{"formula": "interstitial In atom in the vicinity of the a-Al2O3/a-InGa3Zn2O8 interface", "case": "5.7 Å into the amorphous InGa3Zn2O8 from interface 2, bonded to 6 O at charge +3, bonded to 1 In + 3 O at charge +1", "xc": "HISS", "remark": "one site in one model; the glass itself may hold the carrier; not converged with the cell's size; the same calculation in HSE06 missed its lab check", "Fermi level above the amorphous InGa3Zn2O8 VBM at which charge states +3 and +1 have equal formation energy [eV]": 3.68}
{"formula": "Mg on Ga's site near the interface of amorphous HfO2 on amorphous InGa3Zn2O8", "case": "0.5 Å into the amorphous InGa3Zn2O8 from interface 2, at a site bonded to 4 O", "xc": "HSE06", "remark": "one site in one model; involves a charge at which the stack's own anions bond to each other; this method missed its lab check", "Fermi level above the amorphous InGa3Zn2O8 VBM at which charge states +1 and -1 have equal formation energy [eV]": 1.42, "trap depth below the conduction band of amorphous InGa3Zn2O8, +1/-1 transition [eV]": 1.44, "Fermi level above the amorphous HfO2 VBM at which charge states +1 and -1 have equal formation energy [eV]": 1.33, "trap depth below the conduction band of amorphous HfO2, +1/-1 transition [eV]": 4.22}